Computed values

Formula, System, Functional, Remark, Result
monolayer WSe2 on a polar monolayer of CuBiP2Se6, "2×2 on 1×1 cells, the polar layer strained to fit, the polar layer's dipole away from WSe2, which lies on its side without the Cu", HSE06 on r2SCAN+rVV10 geometries, not checked against measurements, theoretical energy gap 1.4 eV
P42/nmc tetragonal HfO2 containing 9.38% yttrium and 9.38% vanadium on the metal sites, "stress-free, one quasi-random Hf26Y3V3O64 cell", HSE06 on r2SCAN+rVV10 geometries, not checked against measurements, theoretical energy gap (counting any defect levels) 3.6 eV